Formula; Space group; Case; Functional; Remark; Result; lab value
Au1 Hf1 Mg1 Ru1; F-43m, No. 216; -; DFT-PBEsol; -; "density of states N(E) averaged over approximately E_F ± 0.2 eV 0.557 states/eV per atom; mean Fermi velocity ⟨v_F⟩ 5.390 10⁵ m/s; C11 145.4 GPa; C12 160.2 GPa; C44 70.23 GPa; free-carrier plasma energy averaged over all directions 5.355 eV"; -
zircon-type LuPO4; I4_1/amd, No. 141; -; DFT-r2SCAN; -; "lattice constant a 6.798 Å; cell parameter along the c axis 5.964 Å; density 6.506 g/cm3; average nearest-neighbor distance ⟨d_NN⟩ 1.658 Å; average distance d_avg from P to the 4 nearest atoms 1.538 Å"; a = 6.792, c = 5.954 Å (zircon), density = 6.5 g/cm³ (single crystal, Ce-activated)
Li2YGaTe4; I-4; -; DFT-PBEsol; doubtful; hole effective mass (harmonic mean over directions) 2.479 m_e; -
β-MoB; -; -1.6% isotropic strain within the (001) plane; DFT-r2SCAN; without LO-TO splitting; highest phonon wavenumber at q = 0 (without LO–TO splitting) 676 cm-1; -